Simulation summary

SnCdTe2 (#122), temperature: 300, bands: hse06, doping: 20
functional: Boltzmann transport at a constant relaxation time (r2SCAN's bands fitted to HSE06's, with spin-orbit coupling)
constant-relaxation-time thermoelectric power for 10²⁰ holes/cm³ at room temperature: 188 μV/K
transport effective mass of holes for p = 10²⁰ cm⁻³ at room temperature: 0.56 mₑ
p-type Fermi surface complexity factor N_v*K* at 10²⁰ cm⁻³ and 300 K: 6.1
p-type PF_max (300 K, τ = 10 fs): 22.7 μW/(cm K²)
best-axis power factor S²σ at optimal hole doping at room temperature for a relaxation time of 10 fs: 29.9 μW/(cm K²)
p-type PF_best/PF_worst at room temperature and the optimal doping for the best axis: 3.6

CdAs2 (#41), temperature: 300, bands: hse06, doping: 20
functional: Boltzmann transport at a constant relaxation time (r2SCAN's bands fitted to HSE06's, with spin-orbit coupling)
constant-relaxation-time thermoelectric power for 10²⁰ holes/cm³ at room temperature: 194 μV/K
transport effective mass of holes for p = 10²⁰ cm⁻³ at room temperature: 1.01 mₑ
p-type Fermi surface complexity factor N_v*K* at 10²⁰ cm⁻³ and 300 K: 2.7
p-type PF_max (300 K, τ = 10 fs): 11.7 μW/(cm K²)
best-axis power factor S²σ at optimal hole doping at room temperature for a relaxation time of 10 fs: 15.6 μW/(cm K²)
p-type PF_best/PF_worst at room temperature and the optimal doping for the best axis: 1.8

Bi2Pd2ScLa (#160), temperature: 300, bands: hse06, doping: 20
functional: Boltzmann transport at a constant relaxation time (r2SCAN's bands fitted to HSE06's, with spin-orbit coupling)
constant-relaxation-time thermoelectric power for 10²⁰ holes/cm³ at room temperature: 63 μV/K
transport effective mass of holes for p = 10²⁰ cm⁻³ at room temperature: 0.32 mₑ
p-type Fermi surface complexity factor N_v*K* at 10²⁰ cm⁻³ and 300 K: 1.7
p-type PF_max (300 K, τ = 10 fs): 4.6 μW/(cm K²)
best-axis power factor S²σ at optimal hole doping at room temperature for a relaxation time of 10 fs: 5.0 μW/(cm K²)
p-type PF_best/PF_worst at room temperature and the optimal doping for the best axis: 1.2